Computed values

compound; symmetry; case; theory; remark; result
HfO2; Pca21; Ti on Hf's site next to a vacancy of O, charge -2, spin 1, on the O site with 4 Hf at a mean 2.18 Å, about C1 symmetry, nucleus: O with 3 Hf at 2.03 to 2.13 Å, 3.18 Å from the atom with the most spin; DFT-HSE06; the electron may be partly the host's own; "Fermi contact hyperfine coupling a_iso of ¹⁷O -3.86 MHz; anisotropic ¹⁷O hyperfine coupling constant b (A∥ = a + 2b) -1.03 MHz; C_Q(¹⁷O) 1.60 MHz; η 0.67; integrated spin magnetization in the atom's Voronoi volume 0.022 electrons; l = 0 projected spin population in the atom's PAW sphere 0.001 electrons"
Si substituted on the Cu sublattice at the Al-terminated θ-CuAl2(001) ‖ Ta-terminated WC-type TaN(0001) coincidence interface; -; one solute atom per 1.08 nm², matched at 3:15 surface cells, rotated by 15°, TaN strained by 0.1% and -3.7%; DFT-PBEsol; "not checked against measurements; an idealized interface, with no sites tried inside the TaN"; energy change on moving the solute from a substitutional site in bulk CuAl2 to the most stable segregation site -0.39 eV
hexagonal La2O3; -; (Al(La) + Sr(La)) complex, charge -1, C1 but nearly Cs symmetry; DFT-r2SCAN; -; "average distance between the defect Al atom and 4 neighboring O atoms 1.799 Å; net integrated spin magnetization 0 μB"
diamond cubic Si; Fd-3m; Au on Si's site next to Bi on Si's site, charge -1, spin 1/2, about C1 symmetry, nucleus: Si with 4 Si at 2.32 to 2.36 Å, 6.08 Å from the atom with the most spin; PBEsol on HSE06 geometries; -; integrated spin magnetization in the atom's Voronoi volume 0.019 electrons
α-Al2O3; -; (La(Al) + V(O)) complex, in its lowest form at each charge; DFT-HSE06; not checked against measurements; "V_rel (q = +2, E_F = VBM) 15.6 Å3; relaxation volume of the defect with charge +2, electron chemical potential at the CBM 32.0 Å3; ∂E^f/∂ε_biax, (001) plane, tensile ε > 0, q = +2, E_F = VBM -116 meV/%; rate of change of the formation energy with uniaxial-stress tensile strain along [100], q = +2, Fermi energy at the valence band edge, lowest value over orientations -62 meV/%; maximum strain derivative of the defect formation energy over orientations, uniaxial tension along [100], charge state +2, Fermi level at the VBM -13 meV/%"
H at an interstitial site in amorphous In-Ga-Mg oxide (In:Ga:Mg = 1:1:1 at. ratio); -; mean over sites; DFT-HSE06; "a learned potential made the glass; not checked against measurements"; E_a,min (single proton hop to another O, q = +1) 0.72 eV
Si(CH3)(CHCH2) adsorbed on Al/Cu-terminated θ-CuAl2(101); -; -; rev-vdW-DF2; the surface itself rearranges; "smallest bond length between C of the adsorbate and Al of the surface 2.01 Å; smallest bond length between C of the adsorbate and Cu of the surface 2.35 Å; smallest bond length between Si of the adsorbate and Cu of the surface 2.31 Å; smallest bond length between Si of the adsorbate and Al of the surface 2.52 Å; C–C bond length in the adsorbate 1.54 Å; C–Si bond distance in the adsorbate 1.89 Å"
an extra Ni atom in amorphous SiOₓ with x = 1.75; -; mean over cells' lowest sites; HSE06 on r²SCAN geometries; "not checked against measurements; the glass is a bond-switching model; charge or spin leaves the guest in some cells; an electronic state is unsure; inside a band"; E(+3/+2) - E_VBM -0.32 eV
OsAl; Pm-3m; free-standing 0.75 nm thick (100) film, 5 atomic layers, both faces Al-terminated; RPBE on rescaled r²SCAN geometries; this method missed its lab check on elements' work functions; electron work function 2.99 eV
amorphous In-Ga oxide (In:Ga = 1:1); -; "H atom (of a hydroxyl; nearest O at 1.016 and 1.54 Å; its O has Ga at 1.81 Å (which has 4 O), Ga at 1.90 Å (4 O)) at interstitial H (charge -1; as a hydroxyl; nearest metals Ga at 2.4 Å, Ga at 2.6 Å, Ga at 2.6 Å, In at 2.7 Å and In at 3.4 Å)"; DFT-r2SCAN; "such values missed their lab check, which had only other elements; a learned potential made the glass; metals trap two of the electrons, and in HSE06 such forms are almost never as stable as charge +1"; "C_Q(²H) 0.155 MHz; quadrupole asymmetry parameter η 0.17"
clean Ru(0001); -; "C atom (bonded to 3 H and N; one of 8 alike) of intact adsorbed Hf(NMe2)4, coverage 0.99 per nm²"; PBEsol ΔSCF on r²SCAN+rVV10 geometries; not checked against measurements; core-level C 1s binding-energy shift (relative to C bonded to 3 H and N in gaseous Hf(NMe2)4, a mean over 8 such atoms, after adding the adsorbate-free surface's work function) -0.34 eV
amorphous oxide of Ga and Zn in the atomic ratio 1:5; -; Ga atom (bonded to 4 O at 1.81 to 1.87 Å) (the highest in coupling of 3 such), defect-free, quenched sample 6; LAK on r²SCAN geometries; "such values missed their lab check; a learned potential made the glass"; ⁷¹Ga quadrupole coupling constant (C_Q) 17.2 MHz
Ge(111), with one H on each top Ge atom; -; etch step (*Ge)SiH2F + HF(g) → *GeH + SiH2F2(g) (HF breaking the last Si-Ge back bond), 1.25 nm² cell; HSE06-D3(BJ)//r²SCAN+rVV10; not checked against measurements; "binding energy of the reactant to the surface (negative if bound) -0.28 eV; reaction energy from separated reactants to separated products -0.92 eV; reaction energy from separated reactants to adsorbed products -1.08 eV; E_des of the gaseous product 0.16 eV"
Ga in place of one N atom 4.3 Å below the TiN(100) surface; -; -; rev-vdW-DF2; this method missed its lab check on pure metals; substitutional energy of Ga in place of N, referenced to gaseous GaH3 minus 3/2 H2, with N returned to gaseous NH3 minus 3/2 H2 5.16 eV
TaF5 adsorbed on Si-terminated TaSi2(10-12) precovered with 6.5 I per nm²; -; 1.53 nm² cell; rev-vdW-DF2; "this method missed its lab check on clean surfaces; the surface itself rearranges; an adsorbed state may be short-lived; the search may have missed a lower arrangement of the layer"; adsorbate binding energy (negative = attractive) -0.50 eV
2H-MoS2; -; (P(S) + Re(Mo)) complex, 2H polytype, at the measured lattice, charge 0, atom: S with 1 Re at 2.38 Å and 2 Mo at 2.40 to 2.41 Å, 2.4 Å from the defect; PBEsol ΔSCF on r²SCAN geometries; such values missed their lab check, which had only other elements; S 2p binding energy shift with respect to the pristine bulk 0.25 eV
aqueous Si(GeH3)(OH)2-GeH3 + F⁻ reaction (Si–Ge cleavage, SiGe cluster model); -; 1 further explicit water, etchant at 1 mol/L, associative path; r²SCAN-D4/SMD//B3LYP-D4; "this method missed its lab check; the change with temperature is unreliable; with so few waters the barrier may be far off; ωB97M-V's barriers for Ge and SiGe are far above those from measured etch rates"; log10 of the Eyring rate constant per bond (s⁻¹) at 80 °C and 1 M etchant 8.7
amorphous oxide of In and Zn in the atomic ratio 5:1; -; "O atom (bonded to 4 In; 3.22 Å from the defect) at interstitial H (charge +1; as a hydroxyl; nearest metals Zn at 2.3 Å, In at 2.4 Å, In at 2.4 Å, In at 2.6 Å and In at 3.7 Å)"; DFT-r2SCAN; "not checked against measurements; a learned potential made the glass; without the cell's charged background, about 0.2 eV higher per unit of positive charge; with the core hole its sign may differ"; "initial-state O 1s core-level binding energy shift relative to the O average in the defect-free film 0.63 eV; initial-state O 1s core-level binding energy shift relative to the same atom in the defect-free structure 0.10 eV"
α-cristobalite SiO2(101) surface with 4.9 single silanol groups/nm²; -; "reaction Si-O-H* + SiMe3(NMe2) → Si-O-SiMe3* + HNMe2 (next cycle's ligand exchange; following O-H* + SiCl4 → O-SiCl3* + HCl and then O-SiCl3* + H2O → O-SiCl2(OH)* + HCl and then O-SiCl2(OH)* + H2O → O-SiCl(OH)2* + HCl and then O-SiCl(OH)2* + H2O → O-Si(OH)3* + HCl; the grafted Si is bonded to one O of the surface), 1.63 nm² cell"; r²SCAN+rVV10; "this method missed its lab check on barriers; a barrierless path may exist"; "activation energy E_a measured from the adsorbed state 0.73 eV; energy of the activated complex with the isolated reactants taken as zero -0.24 eV; E_a,rev (from adsorbed products) 1.10 eV"
diffusion of the pair of substitutional Cu and a vacancy on Co sites in bulk fluorite CoSi2; -; -; DFT-PBEsol; not checked against measurements; migration energy (E_m) 2.73 eV
antipolar orthorhombic (Pbca) Hf0.75Zr0.25O2 doped with 6.25 cat.% Ge; -; stress-free, one quasi-random Hf23Zr7Ge2O64 cell; r²SCAN+rVV10; -; volume/cation 32.72 Å3
cubic MgO; Fm-3m, cubic; vanadium on the magnesium site, charge +3, atom: O with 1 V at 1.90 Å and 5 Mg at 2.16 to 2.40 Å, 1.9 Å from the defect; DFT-r2SCAN; -; "ground-state Bader charge of O -1.41 e; Bader charge difference Δq of O (defective minus pristine crystal) 0.26 e"
reactant complex of the gas-phase ligand exchange NbH3Cp2 + AlH3 → NbH4Cp + AlH2Cp; -; singlet; PW6B95-D3(BJ)//ωB97X-D3(BJ); not checked against measurements; enthalpy minus the summed enthalpies of the isolated reactants, all at 298 K -96.6 kJ/mol
wz-AlN:Zn,Zr with 8.33% Zn and 8.33% Zr as percentages of all cation sites; -; (0001) film at 0% biaxial strain, one quasi-random Al40Zn4Zr4N48 cell, uniform polarization reversal through the layered hexagonal structure; DFT (LDA); "the same calculation in r2SCAN+rVV10 missed its lab check; real films switch at far lower fields"; "intrinsic coercive field from max. dE/dP along the path, forward switching 29.1 MV/cm; homogeneous-switching coercive field from the path's steepest slope, backward 29.4 MV/cm"
cubic TiSrO3; -; Rh(Ti), in the growth that favours it most, with chemical potentials relative to the elements of -0.58 eV for Rh and -8.49 eV for Ti; r²SCAN with HSE06 band edges; not checked against measurements; "formation energy in the +2 charge state with the Fermi level at the valence band maximum -2.07 eV; formation energy in the +1 charge state with the Fermi level at the valence band maximum -1.17 eV; formation energy in the 0 charge state with the Fermi level at the valence band maximum 0.03 eV; formation energy in the -1 charge state with the Fermi level at the valence band maximum 1.47 eV; ΔH_f (E_F = E_VBM + E_g/2) -0.20 eV"
HCOO on the (111) surface of rhodium precovered with 9.9 fluorine atoms per nm²; -; 1.01 nm² cell; r²SCAN+rVV10//rev-vdW-DF2; "the same calculation in rev-vdW-DF2 missed its lab check on clean surfaces; the slab's lower magnetic state isn't used"; "formation energy w.r.t. H2O(g) + CH4(g) + H2(g) 1.44 eV; coverage-induced change in adsorption energy from the clean surface (positive if weaker) 0.27 eV"
reaction Ir(MeCp)(cod)* + O* → Ir(MeCp)* + cyclo[CH(O)CH2CH2CHCHCH2CH2CH]* on Ir(111) precovered with 5.0 O per nm²; -; 1.61 nm² cell, cod: 1,5-cyclooctadiene; optB88-vdW//rev-vdW-DF2; "the same calculation in rev-vdW-DF2 missed its lab check on clean surfaces' barriers; the clean surface's value is doubtful; DFT didn't follow the whole path; the clean surface's cell may differ in width"; ΔE_a,app (covered − clean), with gas-phase reference states 0.42 eV
cubic RhSi; P2_13, cubic; B20 structure; DFT-r2SCAN; -; "Rh Bader charge (7 Si, 6 Rh coordination) -0.85 e; Si Bader charge (7 Rh, 6 Si coordination) 0.85 e"
the reaction SiF2* → SiF* + F* on Mo/Si-terminated tetragonal MoSi2(110); -; -; harmonic transition-state theory on RPBE//rev-vdW-DF2; -; "log10 of the forward rate coefficient in s⁻¹ at 200 °C 1.6; log10 of the forward rate coefficient in s⁻¹ at 300 °C 3.4; log10 of the forward rate coefficient in s⁻¹ at 400 °C 4.7; log10 of the reverse rate coefficient in s⁻¹ per surface site at 300 °C, for unit coverages of the reacting species 7.8; common logarithm of the reaction probability per molecule striking the surface from the gas at 300 °C 0.0"
reaction Al(acac)I* → Al(acac)* + I* on Al-terminated Ni2Al3(10-11); -; acac: acetylacetonate; harmonic transition-state theory on rev-vdW-DF2; "this method missed its lab check on barriers; the saddle is mainly another motion than the bond's breaking"; "log10 of the forward rate coefficient in s⁻¹ at 200 °C 7.9; log10 of the forward rate coefficient in s⁻¹ at 300 °C 8.8; log10 of the forward rate coefficient in s⁻¹ at 400 °C 9.4; log10 of the reverse rate coefficient in s⁻¹ per surface site at 300 °C, for unit coverages of the reacting species 8.2"
bare bixbyite In2O3(111); -; band of the antisymmetric Mo-O stretch of O bonded to In and Mo (2 modes per cell) at the reacting site after the step MoO2Cl2 → MoO2Cl* + Cl*, 1.8 nm² cell; DFT-PBEsol; "such values missed their lab check in r2SCAN+rVV10; other bonds also changed, which the equation doesn't show; the product may have lower forms"; ω_harm (intensity-weighted mean) 867 cm-1
CH3CH(CH2)CH3 ligand loss, Al(CH3CH(CH2)CH3)2(C5H4Et)(ads) → Al(CH3CH(CH2)CH3)(C5H4Et)(ads) + CH3CH(CH2)CH3(ads), on the Al-terminated NiAl(100) surface; -; -; optB88-vdW//rev-vdW-DF2; "the same calculation in rev-vdW-DF2 missed its lab check; a bond is so stretched that an adsorbate may be little more than its pieces; an adsorbate's ring lies on the surface, and has nearly left its metal; no saddle was found on the path"; top of the proposed energy profile, referenced to the adsorbed reactant 0.08 eV